DFT results

We ran r2SCAN on ZrIrGa4 intermetallic (space group #63) and found that its Zr 4d projected DOS at the Fermi level (states/eV per Zr atom) is 0.73, its Ir 5d projected DOS at the Fermi level (states/eV per Ir atom) is 0.29, its Ga 4s projected DOS at the Fermi level (states/eV per Ga atom) is 0.033 and its Ga 4p projected DOS at the Fermi level (states/eV per Ga atom) is 0.16.

When RbCON4H (space group #2) is calculated with r2SCAN, the B/G is 2.39, the longitudinal elastic wave velocity (v_l) is 3.37 km/s, the transverse elastic wave velocity v_t is 1.75 km/s, the mean sound velocity v_m is 1.96 km/s, the Debye temperature is 242 K and the glass limit of κ_lat is 0.66 W m⁻¹ K⁻¹.

When Eu(HF)(BF4)2F (space group #11) is calculated with r2SCAN, the conduction-band effective mass along b is 12 mₑ.

We ran HSE06 on Bi5CoFe4O15 (space group P1) and found that its calculated fundamental gap including spin–orbit effects is 2.96 eV.